* CaMgAg5 [I-4m2], (100) surface, 10.6 Å film: PET-OMat-S (machine-learned potential) surface energy 0.83 J/m²
* InSbSSe$_{2}$, neutral Se-on-In antisite in a sheet, 35 atoms/cell: SCAN+rVV10 (remark: doubtful) electron affinity 4.57 eV
* Au$_{3}$Ag$_{2}$In$_{3}$ [No. 193], Zn substituting for Ag, substituted fraction x = 1/8: BEEF-vdW (remark: doubtful: it includes the strain energy of another functional's geometry) substitution energy 0.02 eV
* K$_{2}$TcF$_{6}$ [No. 147]: GGA-PBEsol (remark: doubtful: the average over energy may be far from the value at the Fermi level itself, and can even change the other way) density of states within about 0.4 eV of the Fermi level 0.920 states/eV per atom
* MgNi$_{2}$H$_{3}$ [No. 64], (110) surface plane, thickness t = 4.0 Å: r2SCAN+rVV10 computed band gap 0.00 eV
* CuSbTe [Pnma], (110) surface, 8.2 Å film: HSE06 computed smallest direct gap 1.250 eV
* Ni$_{6}$Sn$_{7}$Bi [No. 6]: r²SCAN density of states within about 0.4 eV of the Fermi level 0.417 states/eV per atom
* L12 VPt$_{3}$, Sn substituting for Pt, substituted fraction x = 1/24: r²SCAN substitution energy 0.20 eV
* Cu$_{5}$Al$_{4}$ [No. 139], (110) surface plane, thickness t = 11.1 Å: EAM (force field) surface energy 1.24 J/m²
* AgRa$_{2}$ReO$_{6}$ [No. 225]: GGA-PBEsol volume 15.2 Å³ per atom
* Ti$_{2}$SiAs$_{3}$ [No. 115]: optB86b-vdW density of states within about 0.4 eV of the Fermi level 0.341 states/eV per atom
* Ca4Sb2N [I4/mmm]: HSE06 density of states within about 0.2 eV of the Fermi level 0.405 states/eV per atom
* IrAu2Zn5 [C2/m], neutral Ir-on-Zn antisite (next to 4 Ir and 8 Zn), 32-atom cell, from the pure elements: r²SCAN formation energy -0.24 eV
* YSc2Ga3N6 [C2/m], neutral Ga vacancy (site 1 of 2), 36-atom cell: DSH computed widest gap near the Fermi level 1.634 eV, computed gap between filled and empty levels 0.000 eV, largest spin moment on one atom 0.451 μB
* TaRh$_{2}$ [No. 63]: LDA density of states within about 0.2 eV of the Fermi level 0.668 states/eV per atom
* VWRu$_{6}$ [No. 187]: GGA-PBEsol density of states within about 0.4 eV of the Fermi level 1.151 states/eV per atom
* Ga$_{3}$Al$_{5}$N$_{7}$As [No. 8], Zn substituting for Ga (site 1 of 3), substituted fraction x = 1/6: HSE06 (remark: doubtful: the cell isn't fully relaxed) density of states within about 0.4 eV of the Fermi level 0.015 states/eV per atom
* VP2S6 [R3], sheet, 1 layer: r2SCAN+D3(BJ) largest spin moment on one atom 1.362 μB
* MgNi$_{5}$ [No. 65], (010) surface plane, thickness t = 10.7 Å: r²SCAN work function 4.65 eV
* HfZr3Mo2Si4 [Amm2]: r2SCAN+SOC density of states within about 0.4 eV of the Fermi level 0.355 states/eV per atom, energy of mixing from Hf2MoSi2 and Zr2MoSi2 in the P4/mbm structure 0.785 meV/atom
* Pb$_{5}$Sn$_{2}$S$_{7}$ [No. 2], (010) surface plane, thickness t = 13.0 Å: HSE06 electron affinity 3.20 eV
* SSeTeZn3 [Imm2, orthorhombic], P substituting for Se, 1 in 5: r2SCAN+D4 substitution energy 1.87 eV
* Sc3CoIn [P63/mmc], (10-10) surface, 5.9 Å film: r²SCAN density of states within about 0.2 eV of the Fermi level 1.328 states/eV per atom
* Al$_{2}$PAs [No. 187]: GGA-PBEsol (remark: without LO-TO splitting) highest zone-center phonon 386 cm⁻¹